Calculated properties

1. hexagonal close-packed Pd(0001) surface, 9.1-Å-thick slab: MEAM (force field) γ<sub>surf</sub> 1.38 J/m²; vs experiment: Pd (fcc, Fm-3m): mean surface energy = 2.1 J/m²
2. CoFeB(110) surface in Fmmm, no. 69, 3.5-Å-thick slab: MACE-MPA-0 (machine-learned potential) γ<sub>surf</sub> 2.62 J/m²
3. LiNa<sub>2</sub>Te<sub>3</sub>(100) surface in Cmcm, no. 63, 7.0-Å-thick slab: DFT-PBEsol γ<sub>surf</sub> 0.31 J/m²
4. alpha-Hf(10-10) surface, 21.9-Å-thick slab: DFT-r2SCAN γ<sub>surf</sub> 2.09 J/m²
5. rock-salt BiLu(001) surface in Fm-3m, no. 225, 15.5-Å-thick slab: revPBE (remark: doubtful: it includes the strain energy of another functional's geometry) γ<sub>surf</sub> 0.44 J/m²
6. InGa4As5 in R3m, (11-20) surface, 4.1 Å film: MACE-MPA-0 (machine-learned potential) γ<sub>surf</sub> 0.47 J/m²
7. LaIrNiAs2 in P4/nmm, (100) surface, 8.7 Å film: MACE-MPA-0 (machine-learned potential) γ<sub>surf</sub> 0.91 J/m²
8. Ti2VCN2 in P-3m1, (10-10) surface, 5.2 Å film: vdW-DF-cx (remark: doubtful: it includes the strain energy of another functional's geometry) γ<sub>surf</sub> 3.21 J/m²
9. NbTiO<sub>4</sub>(100) surface in Cmmm, no. 65, 13.2-Å-thick slab: DFT (LDA) (remark: doubtful: it includes the strain energy of another functional's geometry) γ<sub>surf</sub> 1.04 J/m²
10. Pt in Fm-3m, (110) surface, 9.7 Å film: RPBE+SOC (remark: doubtful: it includes the strain energy of another functional's geometry) γ<sub>surf</sub> 1.62 J/m²; vs experiment: Pt (Fm-3m): mean surface energy = 2.28 J/m² (at the melting point)
11. monoclinic NaOH(010) surface, 6.7-Å-thick slab: DFT (LDA) (remark: doubtful: it includes the strain energy of another functional's geometry) γ<sub>surf</sub> 0.48 J/m²
12. Cd<sub>3</sub>S<sub>2</sub>Se(010) surface in Imm2, no. 44, 12.6-Å-thick slab: optB86b-vdW (remark: doubtful: it includes the strain energy of another functional's geometry) γ<sub>surf</sub> 0.53 J/m²
13. MoWN<sub>2</sub>(110) surface in Pmm2, no. 25, 7.0-Å-thick slab: DFT (LDA) (remark: doubtful: it includes the strain energy of another functional's geometry) γ<sub>surf</sub> 2.39 J/m²
14. Al<sub>4</sub>PAs<sub>2</sub>Sb(11-20) surface in R3m, no. 160, 10.2-Å-thick slab: DFT-PBEsol γ<sub>surf</sub> 0.70 J/m²
15. AlMg(10-10) surface in R-3m, no. 166, 5.3-Å-thick slab: MACE-MPA-0 (machine-learned potential) γ<sub>surf</sub> 0.71 J/m²
16. PdPtSi<sub>2</sub>(010) surface in Pmc2<sub>1</sub>, no. 26, 6.0-Å-thick slab: DFT-r2SCAN (remark: doubtful: it includes the strain energy of another functional's geometry) γ<sub>surf</sub> 2.04 J/m²
17. V<sub>2</sub>Nb<sub>5</sub>(100) surface in C2/m, no. 12, 13.9-Å-thick slab: DFT-PBEsol γ<sub>surf</sub> 2.46 J/m²
18. β-Ga<sub>2</sub>O<sub>3</sub>(100) surface, 6.0-Å-thick slab: CHGNet 0.3.0 (machine-learned potential) γ<sub>surf</sub> 0.23 J/m²
19. GaAg<sub>2</sub>Li(110) surface in Fm-3m, no. 225, 8.8-Å-thick slab: DFT-PBE (remark: doubtful: it includes the strain energy of another functional's geometry) γ<sub>surf</sub> 0.85 J/m²
20. orthorhombic BaF2 in Pnma, (001) surface, 16.0 Å film: DFT-PBE γ<sub>surf</sub> 0.36 J/m²; vs experiment: BaF2 (fluorite, Fm-3m): surface energy = 0.28 J/m² (controlled cleavage)
21. 2H-AlCuO<sub>2</sub>(11-20) surface, 5.7-Å-thick slab: rigid-ion Morse (force field) γ<sub>surf</sub> 1.34 J/m²
22. zinc-blende HgSe(110) surface, 17.4-Å-thick slab: Stillinger-Weber (force field) γ<sub>surf</sub> 0.53 J/m²
23. SnCu<sub>3</sub>(0001) surface in P6<sub>3</sub>/mmc, no. 194, 6.4-Å-thick slab: LDA (VWN) (remark: doubtful: it includes the strain energy of another functional's geometry) γ<sub>surf</sub> 1.34 J/m²
24. GaIn<sub>4</sub>PAs<sub>4</sub>(010) surface in Imm2, no. 44, 4.2-Å-thick slab: DFT-PBE (remark: doubtful: it includes the strain energy of another functional's geometry) γ<sub>surf</sub> 0.39 J/m²